1. ordered Cd0.4Zn0.6Te (I-4m2): SOGGA (remark: doubtful) average high-frequency dielectric constant 9.380, mean long-wavelength refractive index 3.063